Calculated properties

HISS predicts that C_Si-Hf_Si in beta-Si3N4 (μ_tot(q = -2) = 0 μB, μ_tot(q = -3) = 1 μB) (remark: it has rearranged away from the named sites; such values missed their lab check) has an emission linewidth at 0 K for hole capture by the -3 charge state of 0.67 eV.
rev-vdW-DF2 predicts that HCHO adsorbed on the Al-terminated NiAl(100) surface (remark: this method missed its lab check on binding energies) has an adsorption free energy in the harmonic approximation at 200 °C and 10 Pa of -1.40 eV, an adsorption free energy in the harmonic approximation at 300 °C and 10 Pa of -1.14 eV and an adsorption free energy in the harmonic approximation at 400 °C and 10 Pa of -0.88 eV.
r2SCAN predicts that a Zn atom (bonded to 4 O; 2.42 Å from the defect) at an O vacancy (charge +2; the missing O was bonded to 1 Ga and 3 Zn; nearest metals Zn at 2.2 Å, Zn at 2.4 Å, Zn at 2.8 Å, Ga at 2.9 Å and Ga at 3.1 Å) in amorphous Ga-Zn oxide (Ga:Zn = 1:5) (remark: such values missed their lab check; a learned potential made the glass; includes a lasting rearrangement of the glass) has a C_Q (e²qQ/h) of ⁶⁷Zn of 23.4 MHz and a quadrupole asymmetry parameter η of 0.35.
r2SCAN-D4//ωB97X-D3(BJ) predicts that the gas-phase dissociative electron attachment e⁻ + La(NH2)(NMe2)2 → La(NMe2)2 + NH2⁻ (remark: not checked against measurements) has a 0 K thermochemical threshold energy of 3.24 eV.
r2SCAN with semicore states predicts that an O atom (bonded to 1 In and 3 Zn at 1.96 to 2.23 Å) in amorphous ternary oxide containing indium and zinc in a mole ratio of 1 to 2 (pristine structure from quench run 5) (remark: such values missed their lab check; a learned potential made the glass) has a ¹⁷O quadrupole coupling constant (C_Q) of 3.77 MHz.
r2SCAN+rVV10 gives a surface Cu atom (bonded to 9 Cu, and to Cl of the adsorbate; level with the adsorbate-free surface's top heavy atom; one of 3 alike) beside reacted WO2Cl2 (split into ClO2W (on Cu) and Cl (on Cu)) on adsorbate-free Cu (111) facet (θ = 1.14 nm⁻²) (remark: other products may be lower) a d_min(Cu–Cu) of 2.47 Å, a longest Cu–Cu bond of 2.60 Å and a d(Cu–Cl_ads) of 2.33 Å.
optB88-vdW//rev-vdW-DF2 gives the reaction Ru(cymene)(chd)* + O* → Ru(chd)* + cyclo[C(CH(CH3)2)CH(O)CHC(CH3)CHCH]* on Ru(0001) precovered with 5.0 O per nm² (1.59 nm² cell, chd: 1,3-cyclohexadiene, cymene: p-cymene) (remark: the same calculation in rev-vdW-DF2 missed its lab check on clean surfaces' barriers; only an estimate, as no saddle converged) an activation energy Ea (reference: reactants adsorbed separately) of 1.79 eV.
LAK on r2SCAN geometries predicts that bulk GaN (P63mc) in which hafnium occupies 2.78% of the gallium positions (impurity density 1.2×10²¹ cm⁻³) (periodically repeated neutral dopants, lattice constants fixed at the undoped r2SCAN values, no SOC) (remark: not checked against measurements) has a v_doped/v_undoped (band velocity at the Fermi surface, supercell folding corrected) of 0.99, a spectral weight of the band crossing EF after unfolding of 97 %, a Hf-projected weight of the band at EF of 1.5 % and a projection of the pristine host band onto the atom the dopant replaces, at the Fermi surface of 1.0 %.
DD-r2SCAN predicts that the point defect Ni_La in A-type La2O3 (μ_tot(q = 0) = 3 μB, μ_tot(q = -1) = 2 μB) (remark: from an extrapolated curve; such barriers missed their lab check, and real ones can be far lower) has a classical electron capture barrier at charge 0 from the configuration coordinate diagram of 1.32 eV.
RPBE on r2SCAN geometries predicts that one impact of a neutral 25 eV Ne atom on Si(100)-(2×1), with one F on each dimer atom (incident along the normal, on a line that passes 1.31 Å from Si 2.5 Å below the top and 0.63 Å from Si 3.9 Å below the top, slab at 0 K, at the moment of the greatest force on the projectile) (remark: not checked against measurements; one trajectory, not a mean) has a potential energy V (zero for the slab at rest with the projectile far away) of 14.81 eV.
HSE06-D3(BJ) predicts that the band of the O-H stretch of OH bonded to Si (one mode per cell) at the reacting site after the step O-HfCl3* + H2 → O-HfHCl2* + HCl (earlier: HfCl4 binds at O-H and loses Cl as HCl) on hydroxylated (101) face of α-cristobalite SiO2 with 4.9 OH nm⁻² present as single silanols (cell area 1.6 nm²) (remark: the product may have lower forms) has an average interatomic distance in the bonds that stretch of 0.959 Å.
PBE0-D3(BJ)//ωB97X-D3(BJ) gives the gas-phase protolysis Ru(CH2CHCH2)2(cod) + HI → Ru(CH2CHCH2)(cod)I + CH3CHCH2 (cod: 1,5-cyclooctadiene) (remark: the same calculation in ωB97M-V missed its lab check on activation energies) an enthalpy of the singlet transition state for step 2 of 2 relative to the separated reactants at 298 K of 26.9 kJ/mol.
r2SCAN predicts that a Zn atom (neighbours O at 1.94, 1.97, 2.01 and 2.17 Å; H at 1.85 Å; nearest metal Zn at 2.91 Å; 1.85 Å from the defect) at an O vacancy with one H 2.6 Å away (charge -1; as H on metal; the missing O was bonded to 1 In, 1 Ga and 2 Zn; the metals nearest to the vacant site are Ga at 1.6 Å, In at 1.7 Å, Zn at 2.2 Å, Zn at 2.3 Å and Zn at 3.6 Å) in amorphous In-Ga-Zn-O (In:Ga:Zn = 2:1:1) (remark: not checked against measurements; a learned potential made the glass; metals trap two of the electrons, and in HSE06 such forms are almost never as stable as charge +1; without the cell's charged background, about 0.2 eV higher per unit of positive charge; with the core hole its sign may differ) has a ΔEB(Zn 1s, initial state) with respect to the pristine-film Zn average of 0.11 eV and a Zn 1s BE shift (initial state only, same atom, defective minus pristine) of 0.40 eV.
transition-state theory on r2SCAN+rVV10 gives the reaction AsH3(g) + CH3* → AsH2* + CH4(g) (exchange with a surface group; the molecule's H atom bonds to the surface group's C atom, and the rest of the molecule stays on the surface) at a surface Ga atom on otherwise clean GaP(001)-2×4 with mixed dimers (a neighbouring P bears H, 2.36 nm² cell) (remark: not checked against measurements; the barrier may be largely the molecule's release from another site) a log10 of the reaction rate per free site in s⁻¹ from the gas at 1 Torr and 400 °C of -6.8, a log10 of the reaction rate per free site in s⁻¹ from the gas at 1 Torr and 550 °C of -5.1, a log10 of the reaction rate per free site in s⁻¹ from the gas at 1 Torr and 700 °C of -4.0, a log10 of the rate constant in s⁻¹ from the adsorbed state at 400 °C of -0.6, a log10 of the rate constant in s⁻¹ from the adsorbed state at 550 °C of 1.6 and a log10 of the rate constant in s⁻¹ from the adsorbed state at 700 °C of 3.2.
r2SCAN predicts that the point defect Cr_Zn in zinc-blende ZnS (μ_tot(q = +1) = 3 μB, μ_tot(q = 0) = 4 μB) (remark: such values missed their lab check) has an emission bandwidth at 0 K for electron capture by a center of charge +1 of 0.24 eV and an emission linewidth at 0 K for hole capture by the 0 charge state of 0.22 eV.
LAK on r2SCAN geometries predicts that an O atom (bonded to 3 In and 1 Ga; 3.94 Å from the defect) at interstitial H (charge -1; as a hydroxyl; nearest metals Ga at 2.4 Å, In at 2.8 Å, Zn at 2.9 Å, Zn at 3.0 Å and Ga at 3.6 Å) in amorphous In-Ga-Zn oxide (In:Ga:Zn = 3:2:1) (remark: such values missed their lab check; a learned potential made the glass; it may ionize in a larger cell; metals trap two of the electrons, and in HSE06 such forms are almost never as stable as charge +1; includes a lasting rearrangement of the glass) has a ¹⁷O quadrupole coupling constant (C_Q) of -2.09 MHz.
r2SCAN predicts that a Ga atom (bonded to 4 O; 2.97 Å from the defect) at interstitial H (charge +1; as a hydroxyl; nearest metals Zn at 2.3 Å, Zn at 2.5 Å, Ga at 2.7 Å, Ga at 3.0 Å and In at 3.0 Å) in InGaZnO4 quenched into the amorphous state at 270 K ps⁻¹ (remark: such values missed their lab check; a learned potential made the glass) has a ⁷¹Ga quadrupole coupling constant (C_Q) of 14.3 MHz and a quadrupole asymmetry parameter η of 0.54.
LAK on r2SCAN geometries gives an In atom (bonded to 6 O at 2.11 to 2.39 Å) in amorphous In-Ga-Zn-O (In:Ga:Zn = 1:3:2) (pristine structure from quench run 8) (remark: such values missed their lab check, which had only other elements; a learned potential made the glass; the sign means little, as η is near 1) a C_Q(¹¹⁵In) of 250 MHz.
r2SCAN gives a Ga atom (bonded to 4 O; 3.80 Å from the defect) at interstitial H (charge -1; as H on metal; nearest metals Ga at 1.7 Å, In at 1.9 Å, In at 2.4 Å, Ga at 2.9 Å and Ga at 3.4 Å) in amorphous ternary oxide containing indium and gallium in a mole ratio of 1 to 2 (remark: not checked against measurements; a learned potential made the glass; usually not the lowest form at this charge; without the cell's charged background, about 0.2 eV higher per unit of positive charge; with the core hole its sign may differ) a ΔEB(Ga 1s, initial state) with respect to the pristine-film Ga average of 0.08 eV and a Ga 1s BE shift (initial state only, same atom, defective minus pristine) of -0.21 eV.
HSE06 on r2SCAN geometries gives a Zn atom (neighbours O at 2.00, 2.01 and 2.04 Å; H at 1.69 Å; nearest metal Zn at 2.85 Å; 1.69 Å from the defect) at an O vacancy holding one H (charge 0; as H on metal; the missing O was bonded to 1 Ga and 3 Zn; nearest metals Zn at 1.6 Å, Ga at 1.8 Å, Zn at 2.2 Å, Zn at 2.7 Å and Zn at 3.5 Å) in amorphous In-Ga-Zn-O (In:Ga:Zn = 1:3:6) (remark: a learned potential made the glass; this form is never the stable one in HSE06) a s-projected atomic spin population (PAW sphere) of 0.003 electrons, a p-electron spin moment of the atom within its PAW sphere of 0.005 electrons and a nd↑ − nd↓ in the atom's PAW sphere of 0.007 electrons.
CCSD(T)//ωB97X-D3(BJ) predicts that the gas-phase reaction Sc(OH)2Br + H2O → Sc(OH)3 + HBr (remark: the same calculation in ωB97M-V missed its lab check on transition metals' reaction enthalpies; a structure keeps a stray imaginary mode) has an enthalpy change from reactants to products at 298 K of 50.3 kJ/mol.
CCSD(T)//ωB97X-D3(BJ) gives the metathesis reaction NbF5 + In(CH3)3 → Nb(CH3)F4 + In(CH3)2F in the gas phase (remark: not checked against measurements) an enthalpy change from reactants to products at 298 K of 39.8 kJ/mol.
DD-PBE0 on HSE06 geometries predicts that F_O-W_Hf in ordered Hf0.5Zr0.5O2 [Pc] (polar orthorhombic phase, Hf and Zr in alternate (001) planes, charge +1, spin 1, on the O site with 2 Hf and 1 Zr at a mean 2.11 Å, about C1 symmetry, nucleus: W with 6 O at 2.02 to 2.22 Å and 1 F at 2.14 Å, part of the defect and with the most spin) (remark: transition-metal guests' couplings missed their lab check; the orbital term is left out, and may be large; the isotropic part lacks core polarization) has a b(¹⁸³W) (hyperfine tensor with A∥ = a + 2b) of 9.54 MHz.
r2SCAN gives an O atom (bonded to 2 Ga and 1 Zn; 3.84 Å from the defect) (the lower in coupling of 2 such) at interstitial H (charge +1; as a hydroxyl; nearest metals Ga at 2.4 Å, Ga at 2.5 Å, Ga at 2.9 Å, Ga at 3.0 Å and Ga at 3.0 Å) in amorphous ternary oxide containing gallium and zinc in a mole ratio of 5 to 1 (remark: such values missed their lab check; a learned potential made the glass) a ¹⁷O quadrupole coupling constant (C_Q) of 4.03 MHz and a quadrupole asymmetry parameter η of 0.22.
ωB97M-V/SMD//B3LYP-D4 gives the reaction Ge(OH)2F-GeH3 + H2O (Ge-Ge cleavage, aqueous, Ge cluster model) (associative pathway in pure water, 3 extra explicit H2O) (remark: this method missed its lab check; ωB97M-V's barriers for Ge and SiGe are far above those from measured etch rates) a Gibbs free energy of activation ΔG‡ at 25 °C for the greatest climb from the reactants or any previously reached minimum of 163.6 kJ/mol and a log10(k_Eyring/s⁻¹) per bond at 25 °C in pure water of -15.9.
PBEsol ΔSCF on r2SCAN+rVV10 geometries predicts that a Si atom (bonded to N and 3 C; one of 2 alike) of intact adsorbed SiMe3(NHSiMe3) on bare InP(110) surface (θ = 0.68 nm⁻²) (remark: its lab check passed, but had no case like this) has a Si 2p3/2 binding energy (referenced to the vacuum level of the adsorbate-free surface, calibrated to one measured line) of 106.01 eV.
r2SCAN+rVV10//rev-vdW-DF2 gives the reaction Al(CH3)3* → Al(CH3)2* + CH3* on Al-terminated Al3Ta(110) precovered with 17.2 Al per nm² (1.4 nm² cell) (remark: this method puts whole depositions too far uphill; the surface itself rearranges) a ΔrE for separately adsorbed species of 0.00 eV.
r2SCAN+rVV10//rev-vdW-DF2 predicts that Ir(CH2CHCH2)3* → Ir(CH2CHCH2)2(CH2CCH2)* + H* on Ir(111) precovered with 5.6 NH/nm² (surface cell area 1.61 nm²) (remark: the same calculation in rev-vdW-DF2 missed its lab check on clean surfaces' barriers; the layer has a lower arrangement that the search missed; the search may have missed a lower arrangement of the layer) has a forward activation barrier from the adsorbed reactant of 0.79 eV.
PBEsol ΔSCF on HSE06 geometries gives a C atom (bonded to 3 Si at 1.79 to 1.80 Å; 2.0 Å from the defect's centre; 5.9 Å into the 4H-SiC from the interface at the C face (000-1) of 4H-SiC) at a Si vacancy (charge -2; spin moment 2 μB; 3.8 Å into the 4H-SiC from the interface at the C face (000-1) of 4H-SiC) in a stack of 4H-SiC with SiO2 films on its polar faces (remark: atoms' shifts narrowly missed their lab check; one small model of the interface) an initial-state component of the C 1s CLS vs. the same atom in the defect-free cell of -1.80 eV and a final-state component of the C 1s CLS vs. the same atom in the defect-free cell of -0.59 eV.
HISS predicts that missing O atom with H added, near the boundary of amorphous SiO2 on amorphous InGaZnO4 (model 2) (a-InGaZnO4 side of interface 1, d = 1.2 Å) (remark: one site in one model; the defect moves or rebonds away from this site; a lower state of another sort isn't counted; an unsure charge correction; a lower structure may be missing; the passivant doesn't stay bonded at the defect; its depth differs with its charge; not checked against measurements) has a reaction energy of passivation with H2 as the atomic reservoir, EF at midgap of amorphous InGaZnO4 (negative if exothermic) of -1.64 eV.
RPBE//rev-vdW-DF2 gives the reaction Hf(NH2)Cp2Cl* → HfCp2(NH)Cl* + H* on Hf/N-terminated HfN(100) a forward activation barrier from the adsorbed reactant of 1.32 eV.
r2SCAN + T-matrix and Boltzmann transport gives the point defect Ir_Ge in Ge (neutral charge state, 1 unpaired electron, defect concentration 1 × 10²⁰ cm⁻³) (remark: this method missed its lab check; leaves out scattering by the defect's spin or reorientation) a relative lowering of the 300 K lattice thermal conductivity of 51 % and a Δ(1/κ) at room temperature of 17 m K/kW.